First-principles data

RuPtNi2 in P4/mmm was studied in DFT (LDA), where its DOS near EF (about ±0.2 eV) equals 1.137 states/eV per atom.